Computed values

Formula; Symmetry; System; Functional; Remark; Result
GdInN₂; R3̄m, No. 166; biaxial ε_∥ = +3%, (0001) plane; WC; -; total magnetic moment per atom 1.8 Bohr magnetons per atom
Cd₅HgS₆; P3m1, No. 156; -; PET-OMat-S (machine-learned potential); -; lowest zone-centre optic mode frequency (negative when imaginary) 22.49 cm^-1
CsCl-type RuSi; Pm-3m; -; GGA-PBE; without LO-TO splitting; maximum zone-center phonon frequency (no LO-TO splitting) 221 cm^-1
B2 TiZn; Pm3̄m, No. 221; starting from the CsCl-type structure; r²SCAN; -; "G_Hill 55.02 GPa; modulus of elasticity (Hill average) 144.0 GPa; c11 151.1 GPa; c12 113.0 GPa; c44 107.8 GPa; ν_VRH 0.309"
MgHfSb₂; R3̄m, No. 166; -; PET-OMAD-S (machine-learned potential); without LO-TO splitting; maximum zone-center phonon frequency (no LO-TO splitting) 192 cm^-1
AuAgSn₃; C2, No. 5; -; r2SCAN+SOC; doubtful: it includes the strain energy of another functional's geometry; formation enthalpy 0.0 eV atom⁻¹
ordered InSe₀.₇₅S₀.₂₅; -; 2D sheet, in-plane strain: +1.6%, biaxial; PW91; doubtful; EA 4.7 eV
CdCoF₄; Cmmm, No. 65; (010)-layered antiferromagnetic order; GGA-PBEsol; -; mean atomic volume 13 A^3/atom